Calculated properties

orthorhombic TiGeO4 (Cmmm, No. 65), (010) surface, 9.6 Å slab
functional: PBE+U
ionization potential (IP): 7.28 eV